Q: What does DFT (PBE) give for silicon at the indium position in GaInN2 [R-3m, no. 166] (1 in 7)?
A: The a-axis length is 3.186 Å, the c is 15.54 Å, the average distance from the impurity site to the 6 nearest atoms is 1.982 Å and the relative change in volume per atom is 0.410 %.

Q: What does DFT (PBEsol) give for Mn substituting for Al (site 2 of 3) in In2Ga3Al3N8 [Pm] (1 in 6)?
A: The net spin magnetic moment per cell is 4 μB and the highest spin magnetic moment among all atomic sites is 3.443 μB.

Q: What does DFT (PBEsol) give for the neutral hydrogen interstitial in Hf3Ge3N8 [R3, no. 146] (28-atom cell)?
A: The maximum host-atom displacement is 0.175 Å.

Q: What does PET-OMAD-S (machine-learned potential) give for cadmium at the bismuth position in Ag3Bi [Pm-3m, no. 221] (1 in 8)?
A: The substitution energy E_sub is -0.35 eV.

Task: estimate the DFT (PBEsol) result for HfGeO4 [P2/c, no. 13].
Answer: θD from the mean sound velocity 409.7 K

Q: What does DFT (PBEsol) give for the (111) CaF2-type NiSi2 surface (9.3 Å film)?
A: The work function is 4.53 eV.
In the lab, NiSi2 (Fm-3m) shows a work function of 5.03 eV.

Q: What does MACE-MPA-0 (machine-learned potential) give for Cd2ZnS2Se [P3m1, no. 156]?
A: The mean atomic volume is 25.4 Å³ per atom.

Q: What does PBE+D3(BJ) give for BiSb3S4Br4 [Pm, no. 6]?
A: The CBM effective mass is 0.39 mₑ.

Q: What does SevenNet-0 (machine-learned potential) give for Mg substituting for Li (next to 2 Br and 4 Cl) in Li2ClBr [P4/mmm] (1 in 16)?
A: The substitution energy E_sub is 0.22 eV.

Q: What does r2SCAN meta-GGA give for neutral titanium on the copper site in delta-TiCu (32-atom cell)?
A: The average outward displacement of the defect's nearest neighbors is 0.055 Å and the maximum host-atom displacement is 0.056 Å.

Task: estimate the DFT-LDA result for the (11-20) surface of α-Ti [P63/mmc] (7.2 Å film).
Answer: work function 2.73 eV
In experiments on Ti (P63/mmc), the work function is 4.33 eV (approximate).

Q: What does MACE-MPA-0 (machine-learned potential) give for Si3GeO8 [C2, no. 5]?
A: The mean atomic volume is 15.7 Å³ per atom.

Q: What does DFT (PBEsol) give for the (010) HfMoAs4 surface [Cm, no. 8] (5.0 Å film)?
A: The average nearest-neighbor distance ⟨dNN⟩ is 2.532 Å, the distance between the top and bottom atomic planes of the slab is 3.648 Å and the shortest interatomic distance is 2.452 Å.

Q: What does DFT (PBE) give for the (010) Ni2AlAs surface [Pmc21, no. 26] (16.7 Å film)?
A: The density of states within about 0.2 eV of the Fermi energy is 0.444 states/eV per atom.

Task: estimate the DFT (PBEsol) result for Ga substituting for Ge in alpha-cristobalite GeO2 [P41212] (25% Ga).
Answer: net spin magnetic moment per cell 1 μB and highest spin magnetic moment among all atomic sites 0.187 μB

Q: What does rev-vdW-DF2 give for a sheet of CrPS4 [C2/m] (1 layer)?
A: The EA is 5.19 eV.